Computed values

AlMo in R-3m; PET-OMat-S (machine-learned potential); volume: 16 A^3/atom
monoclinic FeAsP in P2/m; SevenNet-l3i5 (machine-learned potential); volume: 14 A^3/atom